Calculated properties

formula, symmetry, system, theory, result
CuAu-ordered GaInSb₂, -, "+2% uniaxial strain along [110], other dimensions held", PET-OMat-S (machine-learned potential), strain energy per atom 2.375 meV atom⁻¹; uniaxial stress (tension positive) 1.121 GPa
Ti, P6/mmm, "+3% biaxial strain in the (10-10) plane, other dimensions held", MEAM (force field), strain energy per atom 21.20 meV atom⁻¹; average in-plane stress (tensile positive) 6.331 GPa
Al₆Cu₃Pt, Pm, -2% uniaxial strain along [001], PET-MAD-S 1.6 (machine-learned potential), strain energy per atom 3.823 meV atom⁻¹; uniaxial stress (tension positive) -4.078 GPa
Mg₂O₃Zn, P6̄m2, "+2.4% uniaxial strain along [1-100], other dimensions held", rigid-ion Morse (force field), strain energy per atom 3.507 meV atom⁻¹; uniaxial stress (tension positive) 4.142 GPa
Hf₃N₆Ta₂Zr, C2, -1.2% uniaxial strain along [001], PET-OMAD-S (machine-learned potential), strain energy per atom 1.867 meV atom⁻¹; uniaxial stress (tension positive) -4.527 GPa
Ta2O5, Pmmn, -0.5% biaxial strain in the (100) plane, PET-OMat-S (machine-learned potential), strain energy per atom 0.997 meV atom⁻¹; average in-plane stress (tensile positive) -2.335 GPa
Cl₆CsGe₂Rb, Pm, -1.6% uniaxial strain along [100], SevenNet-0 (machine-learned potential), strain energy per atom 0.350 meV atom⁻¹; uniaxial stress (tension positive) -0.190 GPa
FeMnSe₂, P3̄m1, -0.8% uniaxial strain along [0001], PET-OMat-S (machine-learned potential), strain energy per atom 0.484 meV atom⁻¹; uniaxial stress (tension positive) -1.195 GPa
N₃NbZr₂, P3̄m1, -1% biaxial strain in the (0001) plane, PET-MAD-S 1.6 (machine-learned potential), strain energy per atom 2.204 meV atom⁻¹; average in-plane stress (tensile positive) -2.911 GPa
Al₄GaSb₅, Imm2, -1.5% biaxial strain in the (010) plane, PET-OMAD-S (machine-learned potential), strain energy per atom 4.319 meV atom⁻¹; average in-plane stress (tensile positive) -1.599 GPa
CdMgS₂, R3m, -3% biaxial strain in the (10-10) plane, GGA-PBE, strain energy per atom 10.94 meV atom⁻¹; average in-plane stress (tensile positive) -2.308 GPa
C₈Si₇Sn, P3m1, +1.5% shear strain between [0001] and [1-100], GGA-PBE, strain energy per atom 1.064 meV atom⁻¹; shearing stress 2.032 GPa